DFT results

| crystal | system | functional | remark | result |
|---|---|---|---|---|
| an isolated pair of neutral P and Ir atoms | lowest electronic state found, relative to the separate atoms | scalar-relativistic PBE0 | not checked against measurements | interaction energy at a separation of 0.25 Å 10675.7 eV; interaction energy at a separation of 0.3 Å 6818.9 eV; interaction energy at a separation of 0.35 Å 4574.9 eV; interaction energy at a separation of 0.4 Å 3176.5 eV; interaction energy at a separation of 0.45 Å 2249.5 eV; interaction energy at a separation of 0.5 Å 1621.0 eV |
| Co–Re pair (neutral atoms, isolated) | ΔE = E_pair − ΣE_atom, lowest electronic state identified | scalar-relativistic MP2 | not checked against measurements; lacks spin-orbit coupling, which matters here | interaction energy at a separation of 1 Å 133.1 eV; interaction energy at a separation of 1.1 Å 77.43 eV; interaction energy at a separation of 1.2 Å 43.97 eV |
| Be–O pair (neutral atoms, isolated) | ΔE = E_pair − ΣE_atom, lowest electronic state identified | scalar-relativistic Hartree-Fock | not checked against measurements | interaction energy at a separation of 0.05 Å 6746.4 eV; interaction energy at a separation of 0.07 Å 4339.4 eV; interaction energy at a separation of 0.1 Å 2630.4 eV; interaction energy at a separation of 0.125 Å 1874.1 eV; interaction energy at a separation of 0.15 Å 1389.5 eV; interaction energy at a separation of 0.2 Å 820.8 eV |
| an isolated pair of neutral Kr and Pb atoms | lowest electronic state found, relative to the separate atoms | scalar-relativistic Hartree-Fock | not checked against measurements; lacks spin-orbit coupling, which matters here | interaction energy at a separation of 1.1 Å 180.1 eV; interaction energy at a separation of 1.2 Å 121.5 eV; interaction energy at a separation of 1.3 Å 83.64 eV; interaction energy at a separation of 1.4 Å 58.39 eV; interaction energy at a separation of 1.5 Å 41.13 eV; interaction energy at a separation of 1.6 Å 29.14 eV |
| Ca–Ga pair (neutral atoms, isolated) | ΔE = E_pair − ΣE_atom, lowest electronic state identified | scalar-relativistic CCSD(T) | not checked against measurements | interaction energy at a separation of 1.1 Å 67.10 eV; interaction energy at a separation of 1.2 Å 45.46 eV; interaction energy at a separation of 1.3 Å 31.25 eV; interaction energy at a separation of 1.4 Å 21.91 eV; interaction energy at a separation of 1.5 Å 15.69 eV; interaction energy at a separation of 1.6 Å 11.37 eV |
| P–La pair (neutral atoms, isolated) | ΔE = E_pair − ΣE_atom, lowest electronic state identified | scalar-relativistic ωB97M-V | not checked against measurements | interaction energy at a separation of 2 Å -2.401 eV; interaction energy at a separation of 2.2 Å -3.764 eV |
| Ca–Hf pair (neutral atoms, isolated) | ΔE = E_pair − ΣE_atom, lowest electronic state identified | scalar-relativistic CCSD(T) | not checked against measurements; lacks spin-orbit coupling, which matters here | interaction energy at a separation of 2.8 Å 0.215 eV |
| an isolated pair of neutral Tl and Pb atoms | lowest electronic state found, relative to the separate atoms | scalar-relativistic ωB97M-V | not checked against measurements; lacks spin-orbit coupling, which matters here | interaction energy at a separation of 1.2 Å 180.0 eV; interaction energy at a separation of 1.3 Å 117.7 eV; interaction energy at a separation of 1.4 Å 76.66 eV; interaction energy at a separation of 1.5 Å 50.02 eV; interaction energy at a separation of 1.6 Å 32.62 eV; interaction energy at a separation of 1.8 Å 13.59 eV |
| V–Rb pair (neutral atoms, isolated) | ΔE = E_pair − ΣE_atom, lowest electronic state identified | scalar-relativistic ωB97M-V | not checked against measurements | interaction energy at a separation of 0.6 Å 833.5 eV; interaction energy at a separation of 0.7 Å 508.3 eV; interaction energy at a separation of 0.8 Å 315.4 eV; interaction energy at a separation of 0.9 Å 197.9 eV; interaction energy at a separation of 1 Å 127.9 eV; interaction energy at a separation of 1.1 Å 83.89 eV |
| Na–Mo pair (neutral atoms, isolated) | ΔE = E_pair − ΣE_atom, lowest electronic state identified | scalar-relativistic r²SCAN | not checked against measurements | interaction energy at a separation of 0.5 Å 935.5 eV; interaction energy at a separation of 0.6 Å 515.2 eV; interaction energy at a separation of 0.7 Å 300.4 eV; interaction energy at a separation of 0.8 Å 188.4 eV; interaction energy at a separation of 0.9 Å 125.2 eV; interaction energy at a separation of 1 Å 85.15 eV |
| P–Cr pair (neutral atoms, isolated) | ΔE = E_pair − ΣE_atom, lowest electronic state identified | scalar-relativistic MP2 | not checked against measurements; less sure, as one determinant describes the pair poorly | interaction energy at a separation of 1.1 Å 39.56 eV |
| an isolated pair of neutral Sr and Sb atoms | lowest electronic state found, relative to the separate atoms | scalar-relativistic MP2 | not checked against measurements; less sure, as one determinant describes the pair poorly | interaction energy at a separation of 2.8 Å -0.219 eV |
| Sn–Cs pair (neutral atoms, isolated) | ΔE = E_pair − ΣE_atom, lowest electronic state identified | scalar-relativistic ωB97M-V | not checked against measurements | interaction energy at a separation of 0.35 Å 9861.9 eV; interaction energy at a separation of 0.4 Å 6913.5 eV; interaction energy at a separation of 0.45 Å 4978.2 eV; interaction energy at a separation of 0.5 Å 3675.9 eV; interaction energy at a separation of 0.6 Å 2059.5 eV; interaction energy at a separation of 0.7 Å 1223.9 eV |
| an isolated pair of neutral K and Y atoms | lowest electronic state found, relative to the separate atoms | scalar-relativistic r²SCAN | not checked against measurements | interaction energy at a separation of 1.2 Å 65.49 eV; interaction energy at a separation of 1.3 Å 45.85 eV; interaction energy at a separation of 1.4 Å 32.49 eV; interaction energy at a separation of 1.5 Å 23.10 eV; interaction energy at a separation of 1.6 Å 16.48 eV; interaction energy at a separation of 1.8 Å 8.383 eV |
| an isolated pair of neutral Be and Zr atoms | lowest electronic state found, relative to the separate atoms | scalar-relativistic MP2 | not checked against measurements | interaction energy at a separation of 0.1 Å 10962.9 eV; interaction energy at a separation of 0.125 Å 7563.7 eV; interaction energy at a separation of 0.15 Å 5464.2 eV; interaction energy at a separation of 0.2 Å 3173.2 eV; interaction energy at a separation of 0.25 Å 2056.2 eV; interaction energy at a separation of 0.3 Å 1417.8 eV |
| Na–Tl pair (neutral atoms, isolated) | ΔE = E_pair − ΣE_atom, lowest electronic state identified | scalar-relativistic LDA | not checked against measurements; lacks spin-orbit coupling, which matters here | interaction energy at a separation of 0.9 Å 178.3 eV; interaction energy at a separation of 1 Å 115.6 eV; interaction energy at a separation of 1.1 Å 74.51 eV; interaction energy at a separation of 1.2 Å 48.45 eV; interaction energy at a separation of 1.3 Å 31.93 eV; interaction energy at a separation of 1.4 Å 21.35 eV |
| Ca–Ti pair (neutral atoms, isolated) | ΔE = E_pair − ΣE_atom, lowest electronic state identified | scalar-relativistic MP2 | not checked against measurements | interaction energy at a separation of 1.2 Å 35.16 eV; interaction energy at a separation of 1.3 Å 23.38 eV; interaction energy at a separation of 1.4 Å 15.82 eV; interaction energy at a separation of 1.5 Å 10.81 eV; interaction energy at a separation of 1.6 Å 7.216 eV; interaction energy at a separation of 1.8 Å 3.356 eV |
| Fe–Kr pair (neutral atoms, isolated) | ΔE = E_pair − ΣE_atom, lowest electronic state identified | scalar-relativistic r²SCAN | not checked against measurements | interaction energy at a separation of 0.6 Å 858.9 eV; interaction energy at a separation of 0.7 Å 505.4 eV; interaction energy at a separation of 0.8 Å 300.9 eV; interaction energy at a separation of 0.9 Å 180.2 eV; interaction energy at a separation of 1 Å 113.0 eV; interaction energy at a separation of 1.1 Å 71.96 eV |
| Ba–Ta pair (neutral atoms, isolated) | ΔE = E_pair − ΣE_atom, lowest electronic state identified | scalar-relativistic PBE0 | not checked against measurements; lacks spin-orbit coupling, which matters here | interaction energy at a separation of 1.2 Å 133.8 eV; interaction energy at a separation of 1.3 Å 89.27 eV; interaction energy at a separation of 1.4 Å 58.98 eV; interaction energy at a separation of 1.5 Å 39.00 eV; interaction energy at a separation of 1.6 Å 25.38 eV; interaction energy at a separation of 1.8 Å 10.17 eV |
| an isolated pair of neutral Cd and Pt atoms | lowest electronic state found, relative to the separate atoms | scalar-relativistic Hartree-Fock | not checked against measurements; lacks spin-orbit coupling, which matters here | interaction energy at a separation of 1.1 Å 192.9 eV; interaction energy at a separation of 1.2 Å 127.0 eV; interaction energy at a separation of 1.3 Å 83.85 eV; interaction energy at a separation of 1.4 Å 55.64 eV; interaction energy at a separation of 1.5 Å 36.80 eV; interaction energy at a separation of 1.6 Å 24.21 eV |
| O–V pair (neutral atoms, isolated) | ΔE = E_pair − ΣE_atom, lowest electronic state identified | scalar-relativistic r²SCAN | not checked against measurements; r2SCAN's free V atom has a configuration that isn't the lowest in CCSD(T) | interaction energy at a separation of 0.7 Å 117.7 eV; interaction energy at a separation of 0.8 Å 62.99 eV; interaction energy at a separation of 0.9 Å 33.68 eV; interaction energy at a separation of 1 Å 16.93 eV; interaction energy at a separation of 1.1 Å 6.686 eV; interaction energy at a separation of 1.2 Å 0.289 eV |
| F–S pair (neutral atoms, isolated) | ΔE = E_pair − ΣE_atom, lowest electronic state identified | scalar-relativistic CCSD(T) | not checked against measurements | interaction energy at a separation of 1.4 Å -2.634 eV |
| an isolated pair of neutral Cu and La atoms | lowest electronic state found, relative to the separate atoms | scalar-relativistic Hartree-Fock | not checked against measurements | interaction energy at a separation of 2.2 Å 1.807 eV |
| Hf–Ir pair (neutral atoms, isolated) | ΔE = E_pair − ΣE_atom, lowest electronic state identified | scalar-relativistic PBE0 | not checked against measurements; lacks spin-orbit coupling, which matters here | interaction energy at a separation of 1.1 Å 161.6 eV; interaction energy at a separation of 1.2 Å 96.18 eV; interaction energy at a separation of 1.3 Å 56.04 eV; interaction energy at a separation of 1.4 Å 31.26 eV; interaction energy at a separation of 1.5 Å 15.94 eV; interaction energy at a separation of 1.6 Å 6.521 eV |
| an isolated pair of neutral Xe and Cs atoms | lowest electronic state found, relative to the separate atoms | scalar-relativistic ωB97M-V | not checked against measurements | interaction energy at a separation of 1.4 Å 96.30 eV; interaction energy at a separation of 1.5 Å 71.77 eV; interaction energy at a separation of 1.6 Å 54.43 eV; interaction energy at a separation of 1.8 Å 30.67 eV; interaction energy at a separation of 2 Å 17.23 eV; interaction energy at a separation of 2.2 Å 9.713 eV |
| Fe–Cs pair (neutral atoms, isolated) | ΔE = E_pair − ΣE_atom, lowest electronic state identified | scalar-relativistic PBE0 | not checked against measurements | interaction energy at a separation of 2.2 Å 0.905 eV; interaction energy at a separation of 2.4 Å 0.181 eV; interaction energy at a separation of 2.6 Å -0.221 eV |
| an isolated pair of neutral Ta and Bi atoms | lowest electronic state found, relative to the separate atoms | scalar-relativistic LDA | not checked against measurements | interaction energy at a separation of 0.45 Å 7950.1 eV; interaction energy at a separation of 0.5 Å 5524.2 eV; interaction energy at a separation of 0.6 Å 2847.7 eV; interaction energy at a separation of 0.7 Å 1583.9 eV; interaction energy at a separation of 0.8 Å 921.3 eV; interaction energy at a separation of 0.9 Å 556.4 eV |
| Al–Cl pair (neutral atoms, isolated) | ΔE = E_pair − ΣE_atom, lowest electronic state identified | scalar-relativistic CCSD(T) | not checked against measurements | interaction energy at a separation of 0.125 Å 11142.7 eV; interaction energy at a separation of 0.15 Å 8163.1 eV; interaction energy at a separation of 0.2 Å 4740.5 eV; interaction energy at a separation of 0.25 Å 2979.2 eV; interaction energy at a separation of 0.3 Å 2007.6 eV; interaction energy at a separation of 0.35 Å 1439.5 eV |
| Lu–Ir pair (neutral atoms, isolated) | ΔE = E_pair − ΣE_atom, lowest electronic state identified | scalar-relativistic PBE0 | not checked against measurements | interaction energy at a separation of 1 Å 265.7 eV |
| an isolated pair of neutral C and Rh atoms | lowest electronic state found, relative to the separate atoms | scalar-relativistic PBE0 | not checked against measurements | interaction energy at a separation of 1 Å 24.54 eV; interaction energy at a separation of 1.1 Å 10.40 eV; interaction energy at a separation of 1.2 Å 2.359 eV; interaction energy at a separation of 1.3 Å -2.136 eV; interaction energy at a separation of 1.4 Å -4.489 eV |
| B–Al pair (neutral atoms, isolated) | ΔE = E_pair − ΣE_atom, lowest electronic state identified | scalar-relativistic CCSD(T) | not checked against measurements | interaction energy at a separation of 0.07 Å 8519.2 eV; interaction energy at a separation of 0.1 Å 5078.3 eV; interaction energy at a separation of 0.125 Å 3568.2 eV; interaction energy at a separation of 0.15 Å 2629.7 eV; interaction energy at a separation of 0.2 Å 1591.1 eV; interaction energy at a separation of 0.25 Å 1069.2 eV |
| B–Sr pair (neutral atoms, isolated) | ΔE = E_pair − ΣE_atom, lowest electronic state identified | scalar-relativistic LDA | not checked against measurements | interaction energy at a separation of 0.125 Å 8967.0 eV; interaction energy at a separation of 0.15 Å 6470.1 eV; interaction energy at a separation of 0.2 Å 3740.3 eV; interaction energy at a separation of 0.25 Å 2412.0 eV; interaction energy at a separation of 0.3 Å 1657.9 eV; interaction energy at a separation of 0.35 Å 1158.4 eV |